Simulation summary

compound; system; theory; remark; formation energy w.r.t. Al(s) + CH4(g) + NH3(g) + HI(g) + H2(g) [eV]
Al(iPr-amd)I adsorbed on Al-terminated NiAl(100); iPr-amd: N,N'-diisopropylacetamidinate; optB88-vdW//rev-vdW-DF2; "the same calculation in rev-vdW-DF2 missed its lab check; some starts fell apart, so it may be short-lived"; 1.65